a-In–Ga–Zn–O with cation ratio In:Ga:Zn = 3:2:1, O atom (bonded to 4 In at 2.09 to 2.36 Å), defect-free quenched configuration #5
functional: LAK on r²SCAN geometries
remark: such values missed their lab check; a learned potential made the glass
¹⁷O quadrupolar coupling constant C_Q: 1.14 MHz